When a free-standing ZrO₂ slab (parent phase: antipolar orthorhombic Pbca, orientation: (100), cation layers: 6) (hkl in the 10.1 × 5.3 × 5.1 Å cell setting, 1 HF/27 Å² adsorbed on each face) is calculated with r²SCAN+rVV10 (remark: not checked against measurements), the mean bond distance for surface fluorine with 1 nearest-neighbour cation is 1.97 Å, the average Bader charge of surface F bonded to 1 cation is -0.74 e, the ⟨M–O⟩ bond length of 2-coordinated surface O atoms is 1.97 Å, the mean QTAIM charge of surface O with 2 nearest-neighbour cations is -1.21 e, the ⟨M–O⟩ bond length of 4-coordinated surface O atoms is 2.21 Å and the mean QTAIM charge of surface O with 4 nearest-neighbour cations is -1.36 e.